GaN, Mn at the Ga position, charge +1, spin 3/2, about Cs symmetry, nucleus: N with 1 Mn at 1.88 Å and 3 Ga at 2.00 to 2.01 Å, 1.88 Å from the atom with the most spin | PBEsol on HSE06 geometries | isotropic ¹⁴N hyperfine coupling a -2.02 MHz | axial ¹⁴N hyperfine coupling b (A∥ = a + 2b) -1.33 MHz | quadrupole coupling eQVzz/h of ¹⁴N 0.85 MHz | net spin on the atom (in its Voronoi cell) 0.000 electrons
wurtzite AlN [P63mc], Ge on Al's site next to a vacancy of Al, charge -1, spin 1/2, about Cs symmetry, nucleus: N with 3 Al at 1.79 to 1.80 Å, 3.4 Å from the atom with the most spin, mean of 2 alike | PBEsol on HSE06 geometries | isotropic ¹⁴N hyperfine coupling a 5.44 MHz | axial ¹⁴N hyperfine coupling b (A∥ = a + 2b) 4.97 MHz | net spin on the atom (in its Voronoi cell) 0.111 electrons
β-Si3N4, Bi at the Si position, charge 0, spin 1/2, about Cs symmetry, nucleus: N with 2 Si at 1.67 to 1.69 Å and 1 Bi at 2.11 Å, with the most spin, mean of 2 alike | PBEsol on HSE06 geometries (remark: this charge is never the stable one) | isotropic ¹⁴N hyperfine coupling a 48.5 MHz | axial ¹⁴N hyperfine coupling b (A∥ = a + 2b) 10.8 MHz | quadrupole coupling eQVzz/h of ¹⁴N -2.19 MHz | net spin on the atom (in its Voronoi cell) 0.205 electrons
h-BN [P63/mmc], B on N's site next to Si on B's site, at the measured lattice, charge 0, spin 1/2, about Cs symmetry, nucleus: N with 3 B at 1.44 to 1.45 Å, 2.92 Å from the atom with the most spin, mean of 2 alike | DD-PBE0 on HSE06 geometries | isotropic ¹⁴N hyperfine coupling a 6.64 MHz | axial ¹⁴N hyperfine coupling b (A∥ = a + 2b) 1.80 MHz | quadrupole coupling eQVzz/h of ¹⁴N -0.11 MHz | net spin on the atom (in its Voronoi cell) 0.035 electrons
sinoite (Si2N2O), N–N complex (N_O–N_O), charge -1, spin 1/2, about Cs symmetry, nucleus: N with 2 Si at 1.62 Å, part of the defect, 4.02 Å from the atom with the most spin | r2SCAN on HSE06 geometries (remark: this charge is never the stable one; in a test radical the isotropic part was over 25% off the all-electron value) | isotropic ¹⁴N hyperfine coupling a 4.19 MHz | axial ¹⁴N hyperfine coupling b (A∥ = a + 2b) 1.35 MHz